First-principles data

Crystal, Symmetry, Theory, Frequency of the strongest IR mode [cm⁻¹], IR intensity of the most intense mode [km/mol], Total integrated IR intensity [km/mol], max. polar LO freq. [cm⁻¹]
AlIrTiMg, F-43m, r²SCAN, 174, 1877, 1883, 373
Zn2CdMgO4, I-42m, r²SCAN, 406, 1951, 4065, 610
VAlO3, Pnma, r2SCAN+U and HSE06, 504, 846, 4511, 834
AgLa3SiS7, P63, r²SCAN, 489, 1049, 5616, 560